Simulation summary

1. WMoPtAl₉ (space group P312): PBEsol bulk modulus 143 GPa
2. La₂PtGa (space group Amm2): PBEsol bulk modulus 71 GPa
3. EuAl₂GaSi (space group I4mm): PBEsol bulk modulus 73 GPa
4. ordered BaS₀.₅Te₀.₅ (space group R-3m): r2SCAN bulk modulus 37 GPa